Simulation summary

tetragonal Nb$_{7}$Au in P4/mmm, #123, neutral boron interstitial, Au-rich limit, 32-atom supercell by r²SCAN+rVV10 => E$_{f}$ 0.6 eV
orthorhombic magnesium orthogermanate (010) surface in Pbam, #55, 13.5-Å-thick slab by TASK => electron affinity χ 1.2 eV
cubic Mg$_{6}$In$_{2}$N in Fm$\bar{3}$m, #225 by r²SCAN+D3(BJ)-ATM+SOC => electronic DOS in a window of about ±0.2 eV centered on the Fermi energy 0.420 states/eV per atom
orthorhombic MgMnZn$_{6}$ (010) surface in Amm2, #38, 12.4-Å-thick slab by GGA-PBEsol => magnetization M 0.3 μ_B/atom